[GGA-PBEsol] InP, (110) film, ~8 Å thick, outermost P replaced by As: conduction band minimum below the vacuum level = 3.8 eV
[GGA-PBEsol] GeSiO4 (space group P21), (001) surface, 21.1 Å film: conduction band minimum below the vacuum level = 5.2 eV
[HSEsol] Ag₃Cl₅Na₂ (space group C2/m), (010) surface, film thickness 7.9 Å: conduction band minimum below the vacuum level = 2.9 eV
[optB86b-vdW] Cd₂MgS₃ (space group P3m1), (112̄0) surface, film thickness 6.1 Å: conduction band minimum below the vacuum level = 4.0 eV